First-principles data

formula & symmetry & method & remark & result \\
\hline
HfZr & P-6m2 & r²SCAN & - & wavelength of the reflectance dip 700 nm; reflectance R(λ$_{dip}$) 56 % \\
SrAu3Sc4O12 & Im-3 & r²SCAN & - & R at λ = 450 nm 22 %; R at λ = 550 nm 17 %; R at λ = 633 nm 16 %; R at λ = 650 nm 16 % \\
Pd8CuSi2 & Immm & r²SCAN & - & ε$_1$ at 633 nm -9.0; Im(ε) at 633 nm 20 \\
CeRh2B2C & I4/mmm & r²SCAN & - & unscreened Drude plasma energy 2.04 eV; lowest plasmon frequency 15.52 eV; Q$_{LSP}$ (−ε′/ε″) at 633 nm 0.00; α$_s$ (opaque sample) 44 %; luminous transmittance of a 10 nm thick film 23 %; mean imaginary dielectric constant ε₂ due to interband transitions at wavelengths of 800 to 2500 nm 41 \\
UNiCl$_6$ & C2/m, monoclinic & HSE & - & calculated band gap 3.0 eV \\
SrMn(PO4)2 & C2/m & GW (G0W0@r2SCAN) & - & calculated band gap 3.8 eV \\
Au$_3$Tb$_3$Sb$_4$ & I$\bar{4}$3d, cubic & r²SCAN & - & Pugh's ratio B/G 2.00; longitudinal sound velocity 3.71 km/s; transverse speed of sound 2.03 km/s; average sound velocity 2.26 km/s; Debye temperature 233 K; κ$_L$,min 0.52 W/(m K) \\
InZnAu & F$\bar{4}$3m, cubic & r²SCAN & - & avg. Bader charge (Au) -1.09 e; avg. Bader charge (Zn) 0.42 e; avg. Bader charge (In) 0.67 e \\
Rh$_5$LaP$_2$ & Immm, orthorhombic & r²SCAN & - & La 5d partial density of states at the Fermi level per eV per La atom 0.57; La 4f partial density of states at the Fermi level per eV per La atom 0.047; Rh 4d partial density of states at the Fermi level per eV per Rh atom 0.60; P 3p partial density of states at the Fermi level per eV per P atom 0.22 \\
Ti$_6$Sb$_2$P & P$\bar{6}$2m, hexagonal & r²SCAN & - & Ti 3d partial density of states at the Fermi level per eV per Ti atom 1.22; Sb 5s partial density of states at the Fermi level per eV per Sb atom 0.011; Sb 5p partial density of states at the Fermi level per eV per Sb atom 0.097; P 3p partial density of states at the Fermi level per eV per P atom 0.080 \\
SbOF$_3$ & Imma, orthorhombic & r2SCAN with spin–orbit coupling & - & spin splitting ΔE$_{VB}$ 0.00 meV; valence-band spin-splitting constant 0.00 eV Å; spin-splitting energy ΔE (CB) 0.00 meV; coefficient α of the linear-in-k spin splitting in the conduction band 0.00 eV Å \\
PdTi$_6$Ge & Pm$\bar{3}$, cubic & r²SCAN & - & inverse volume compressibility 135 GPa \\
Cs4RbF5 & I4/m & r2SCAN shifted to the HSE06 gap & - & zero-frequency electronic refractive index 1.51; optical dielectric constant 2.27; real part of the complex refractive index at 589 nm 1.52; Δn(λ → ∞) 0.000; optical anisotropy Δn (589 nm) 0.000; V$_d$ 78 \\
Al$_3$Zn$_2$Sr$_3$ & Cmcm, orthorhombic & r²SCAN & - & interband ε$_2$ at 3 eV 11; interband ε$_2$ at 5 eV 3.7 \\
ScRh6Al5 & Cmmm & r²SCAN & - & R at λ = 450 nm 44 %; R at λ = 550 nm 45 %; R at λ = 633 nm 48 %; R at λ = 650 nm 48 % \\
Os$_2$Zr$_4$C & Fd$\bar{3}$m, cubic & r²SCAN & - & Zr 4d partial density of states at the Fermi level per eV per Zr atom 0.48; Os 5d partial density of states at the Fermi level per eV per Os atom 0.57; C 2p partial density of states at the Fermi level per eV per C atom 0.076 \\
Ni$_3$As$_2$Se$_2$ & C2/m, monoclinic & r²SCAN & - & shortest Ni–Se distance 2.37 angstrom; shortest Ni–As distance 2.39 angstrom \\
Rb3Li2GaF9 & P-3m1 & r²SCAN & - & unscreened Drude plasma energy 0.76 eV; lowest bare plasma energy over all polarisations 0.03 eV; lowest plasmon frequency 1.20 eV; photon-energy span of the clear window above the plasmon 10.01 eV; α$_s$ (opaque sample) 90 %; luminous transmittance of a 10 nm thick film 100 % \\
Au$_2$Pd$_7$ & P$\bar{3}$1m, trigonal & r²SCAN & - & palladium 4d occupation number per atom 9.3; barycentre of the filled part of the Pd 4d band referenced to the Fermi energy -2.33 eV; gold 5d occupation number per atom 9.7; barycentre of the filled part of the Au 5d band referenced to the Fermi energy -4.06 eV \\
Y$_2$O$_2$S & P6$_3$/mmc, hexagonal & r²SCAN & - & Pugh's ratio B/G 1.91; longitudinal sound velocity 6.67 km/s; transverse speed of sound 3.70 km/s; average sound velocity 4.12 km/s; Debye temperature 482 K; κ$_L$,min 1.2 W/(m K) \\
PdV$_3$C & C2/m, monoclinic & r²SCAN & - & ⟨V$_{Bader}$⟩(V) 10.6 Å³; ⟨V$_{Bader}$⟩(Pd) 19.1 Å³; ⟨V$_{Bader}$⟩(C) 10.6 Å³ \\
In$_{10}$Ag$_2$Ba & Fmmm, orthorhombic & r²SCAN & - & Ag–Ag nearest-neighbor distance 2.92 angstrom; In–In nearest-neighbor distance 2.92 angstrom; shortest Ag–In distance 2.97 angstrom; shortest Ba–In distance 3.73 angstrom \\
ZrO(SO4) & C2/c & r²SCAN & - & shear modulus G 35.4 GPa; Young's modulus E 88.4 GPa; Poisson ratio (ν) 0.25; calculated density 3.49 g cm⁻³; inverse volume compressibility 45.4 GPa; universal anisotropy factor A$_U$ 2.7 \\
SrMg2Cu2 & C2/m & r²SCAN & metallic, and in good metals electrons carry most of the heat & Pugh's ratio B/G 1.91; longitudinal sound velocity 4.25 km/s; transverse speed of sound 2.36 km/s; average sound velocity 2.63 km/s; Debye temperature 275 K; κ$_L$,min 0.62 W/(m K) \\
InCu$_2$Pd$_3$ & Cmmm, orthorhombic & r²SCAN & - & resistivity × MFP, worst axis 16.2 ×10⁻¹⁶ Ω m² \\
Mg3HfZr3 & P63/m & r²SCAN & - & avg. Bader charge (Mg) 1.19 e; avg. Bader charge (Hf) -1.16 e; avg. Bader charge (Zr) -0.79 e \\
PuGeF$_7$ & P2$_1$, monoclinic & r2SCAN+U & - & size of the spin moment per plutonium atom with spin-orbit interaction included 4.24 μ_B; total spin magnetic moment with spin-orbit coupling 4.85 μB per formula unit \\
Rb3Ca2Cl7 & I4/mmm & r2SCAN with spin–orbit coupling & - & electronic band gap at the r2SCAN+SOC level 5.72 eV \\
Ga$_2$PdSrGe & Imm2, orthorhombic & r²SCAN & - & interband ε$_2$ at 3 eV 13; interband ε$_2$ at 5 eV 7.6 \\
Al$_2$ZnCu$_4$Zr & R$\bar{3}$m, rhombohedral & r²SCAN & - & interband ε$_2$ at 0.5 eV 47; interband ε$_2$ at 0.75 eV 33; interband ε$_2$ at 1 eV 38; interband ε$_2$ at 1.25 eV 30; interband ε$_2$ at 1.5 eV 24; interband ε$_2$ at 2 eV 16 \\
Sc6P2Te3S & C2/m & HSE & - & calculated band gap 0.0 eV \\
Ti2Mn3Ru & P63/mmc & r²SCAN & - & resistivity × MFP, worst axis 36.4 ×10⁻¹⁶ Ω m² \\